Computed values

According to r2SCAN, substitutional Y on the Hf site next to substitutional S on the O site in m-hafnium dioxide (defect charge -1, O site with CN = 3, host d(O–Hf) = 2.04–2.14 Å) (remark: such values missed their lab check, which had only other elements; the frozen core may make Hf's shifts 10 to 20% too large) has a Hf 4f EB(defective) − EB(pristine) in the initial-state picture for an atom 2.7 Å from the defect centre of -0.29 eV, a Hf 4f EB(defective) − EB(pristine) in the initial-state picture for an atom 2.8 Å from the defect centre of -0.30 eV and a Hf 4f EB(defective) − EB(pristine) in the initial-state picture for an atom 4.0 Å from the defect centre of -0.12 eV.
According to PBEsol, the band of the antisymmetric deformation of CH3 bonded to Al (2 modes per cell) at the reacting site after the step O-SiMe3* + AlMe2(OiPr) → O-AlMe(OiPr)* + SiMe4 (earlier: SiMe3(NMe2) binds at O-H and loses NMe2 as HNMe2) on α-cristobalite SiO2(101) with 4.9 single silanols per nm² (1.6 nm² cell) (remark: not checked against measurements; the product may have lower forms; rough, from few k-points) has a sum of the two in-plane components of the infrared intensity per cell of 1.8 km/mol.